First-principles data

Formula  Space group  Method  Refraction index  Linear birefringence  measured
RbGeF3  Amm2  r2SCAN, of the electrons alone, at long wavelengths  1.578  0.106  -
rock-salt PbTe  -  r2SCAN, of the electrons alone, at long wavelengths  4.774  0.000  refractive index 5.8
tetragonal AlNaSiS4  #82  r2SCAN, of the electrons alone, at long wavelengths  2.035  0.008  -
BaLa2O4  Fd-3m  r2SCAN, of the electrons alone, at long wavelengths  1.930  0.000  -
Cs2BiReO6  C2/c  r2SCAN, of the electrons alone, at long wavelengths  1.677  0.156  -
orthorhombic Ga3S4  #58  r2SCAN, of the electrons alone, at long wavelengths  2.383  0.088  -
triclinic ZrSc2O5  #2  LDA, of the electrons alone, at long wavelengths  2.225  0.037  -
monoclinic BeLi2H4  #7  r2SCAN, of the electrons alone, at long wavelengths  1.705  0.059  -